First-principles data

1. beta-Ge$_3$N$_4$ (P6$_3$/m), neutral Ge vacancy, 28-atom simulation cell: PBE net spin magnetic moment per cell 4 μB, maximum local spin moment 1.006 μB
2. Mg$_2$ZnSi$_2$(001) surface (P2/c), slab thickness = 10.0 Å: PBEsol workfunction 3.7 eV